GaAs (F-43m), ordered alloy with Sb on 1 of 8 As sites, neutral Ga8As7Sb cell of symmetry F-43m, in shear on (111) along [11-2], other stresses relaxed by r²SCAN => distance between the Ga-Sb neighbours that the load stretches most (at 38.5% shear strain) 2.710 Å, distance between the Ga-Sb neighbours that the load stretches most (at 42% shear strain) 2.747 Å, distance between the Ga-Sb neighbours that the load stretches most (at 45.5% shear strain) 2.872 Å